Simulation summary

With HSE06, we obtain for BiSc<sub>2</sub>S<sub>4</sub> (space group C2/m) an E<sub>form</sub> of -1.5 eV per atom.

Calculations on Sc2Se2Te (space group Immm) with MACE-MPA-0+D3(BJ) (machine-learned potential) yield a bulk modulus B of 41 GPa.

With r2SCAN, we obtain for W<sub>3</sub>Hf<sub>2</sub>CN<sub>4</sub> (space group P3m1) a mean atomic volume of 11 Å³/atom.

Calculations on Zn<sub>2</sub>Mg<sub>2</sub>Sr<sub>2</sub>Si<sub>3</sub>Ge (space group C2) with PET-MAD-S 1.6 (machine-learned potential) yield a mean atomic volume of 21 Å³/atom.

Calculations on Al<sub>7</sub>P<sub>2</sub>N<sub>3</sub>Sb<sub>2</sub> (space group R3m) with HSE06 yield a theoretical electronic band gap of 0.0 eV.

Calculations on Pb<sub>5</sub>SeTe<sub>4</sub> (space group R3m) with r2SCAN yield a CBM effective mass of 0.36 m_0.

Calculations on wolframite-type TaGaO<sub>4</sub> with SCAN yield a theoretical minimum direct band gap of 4.233 eV.

Calculations on Ag<sub>2</sub>RbFrTe<sub>2</sub> (space group P-3m1) (at 4.5 GPa) with HSE06 yield a length of lattice vector a of 4.727 Å, a c-axis lattice parameter of 9.935 Å, a crystal density of 6.733 g/cm^3, a mean nearest-neighbour distance of 3.049 Å, a shortest bond length from Fr to its first coordination sphere of 3.804 Å and a longest Fr bond length in the first coordination shell of 3.812 Å.

Calculations on AlHf<sub>2</sub>C (space group R-3m) with HSE06 yield an E<sub>form</sub> of -0.8 eV per atom.

With r2SCAN, we obtain for TaAgTlKSe<sub>4</sub> (space group I222) a theoretical minimum direct band gap of 2.138 eV.

Calculations on stannite-type SnCu<sub>2</sub>MgS<sub>4</sub> with HSE06 yield a mean atomic volume of 21 Å³/atom.

Calculations on Zn<sub>3</sub>Sb<sub>6</sub>SeS<sub>2</sub> (space group Cm) with HSE06+D3(BJ) yield a theoretical electronic band gap of 0.6 eV.